Simulation summary

A random solid solution of ZnSnAs<sub>0.5</sub>P<sub>1.5</sub> (space group #122) was studied in r2SCAN+rVV10, where its energy of mixing equals 3.1 meV per atom, its interaction parameter of mixing Ω<sub>mix</sub> equals 0.033 eV per shared site, its density equals 4.84 g/cm3 and its excess volume relative to Vegard's law equals 0.0 %.
Cr<sub>Si</sub> in barium tetragermanate-type BaSi<sub>4</sub>O<sub>9</sub> (space group #150) (Wyckoff position 6g (0.15, 0.66, 0.41)) was studied in r2SCAN with HSE06 band edges, where its (2-/1-) defect level above the top of the valence band equals 5.43 eV and its (2-/1-) defect level below the bottom of the conduction band equals 1.02 eV.